{"compound": "Sc-doped wurtzite Zn0.67Mg0.33O with Sc on 12.5% of cation sites and charge-compensating vacancies on 6.25% of cation sites", "system": "stress-free, one quasi-random Zn23Mg16Sc6O48 cell", "method": "r2SCAN+rVV10", "mean Born effective charge of O (perpendicular to c) [e]": -1.98, "mean Born effective charge of O (along c) [e]": -2.09}
{"compound": "GaN(0001), with NH2 on three in four of the top Ga atoms and NH3 on the rest, after adsorbing 7.6 HCl per nm²", "system": "1.05 nm² cell", "method": "r2SCAN+rVV10", "remark": "a rebuilt layer, which a real surface needn't reach; the polar slab has an unscreened field", "highest occupied level of the slab's upper half (relative to vacuum) [eV]": -5.42, "lowest unoccupied level of the slab's upper half (relative to vacuum) [eV]": -2.23}